Simulation summary

Task: estimate the r²SCAN+rVV10 result for P6₃/mmc MnSb(101̄0) with a Pm3̄m BaMoO₃(110) overlayer.
Answer: shortest interatomic distance across the interface 1.88 Å and ΔΦ (BaMoO₃ relative to MnSb) -1.31 eV

Task: estimate the r²SCAN+rVV10 result for P4₂/mnm TiO₂(100) with a F4̄3m ZnSe(100) overlayer.
Answer: work of interfacial separation 0.278 J m⁻², shortest interatomic distance across the interface 2.10 Å and interfacial dipole 0.250 eV

Q: What does r²SCAN+rVV10 give for Au(001) on an anti-CdI2-type Ta₂C(011̄2) substrate?
A: The work of separation (WoS) is 3.52 J m⁻², the interfacial work of adhesion (bounded above by 2γ of the metal) is 2.79 J m⁻², the contact angle θ is 0 ° and the interfacial separation is 1.72 Å.

Q: What does r²SCAN+rVV10 with HSE06 band edges give for R3̄m NaInSe₂(101̄4)/P4̄m2 AlGaAs₂(100) [zincblende (110)], fit 4?
A: The VBO (NaInSe₂ relative to AlGaAs₂) is -1.65 eV and the CBO (NaInSe₂ relative to AlGaAs₂) is -1.62 eV.

Task: estimate the r²SCAN+rVV10 with HSE06 band edges result for F4̄3m AlP(100)/P6₃mc ZnO(112̄0).
Answer: VBO (AlP relative to ZnO) 1.49 eV and CBO (AlP relative to ZnO) 1.23 eV

Q: What does r²SCAN+rVV10 with HSE06 band edges give for C2/c Pd5B2(100) on P-3m1 Ge2Sb2Te5(0001) (remark: this method failed a lab check: a barrier's change between two metals on one substrate)?
A: The Schottky barrier to the conduction band is 0.0868 eV and the Schottky barrier to the valence band is 0.246 eV.

Task: estimate the r²SCAN+rVV10 result for R3̄m KLaS₂(101̄4) with a Fm3̄m Ag(110) overlayer, fit 3 (remark: this method failed a lab check: work of separation).
Answer: work of interfacial separation 1.04 J m⁻²

Q: What does r²SCAN+rVV10 with HSE06 band edges give for Fm-3m TaN(100) on R-3c Al2O3(01-12) (remark: this method failed a lab check: a barrier's change between two metals on one substrate)?
A: The Schottky barrier to the conduction band is 3.72 eV and the Schottky barrier to the valence band is 4.47 eV.

Task: estimate the r²SCAN+rVV10 result for I4̄2d AgAlTe₂(101) with a P6₃/mmc La(0001) overlayer.
Answer: shortest interatomic distance across the interface 2.99 Å and interfacial dipole -0.791 eV

Q: What does r²SCAN+rVV10 give for I4₁/a CaMoO₄(101) with a Fm3̄m Na₂O(111) overlayer, fit 2?
A: The work of interfacial separation is 0.824 J m⁻², the shortest interatomic distance across the interface is 2.16 Å and the interfacial dipole is -0.403 eV.

Q: What does r²SCAN+rVV10 with HSE06 band edges give for monolayer phosphorene on Re(0001) (remark: the sheet didn't stay whole; this method failed a lab check: a barrier's change between two contacts, against spectra)?
A: The Schottky barrier to the conduction band is 0.597 eV and the Schottky barrier to the valence band is 0.920 eV.

Task: estimate the r²SCAN+rVV10 result for F4̄3m GaAs(111)B with a P6₃/mmc SrIn₂P₂(0001) overlayer.
Answer: work of interfacial separation 1.71 J m⁻², shortest interatomic distance across the interface 2.56 Å and interfacial dipole -0.968 eV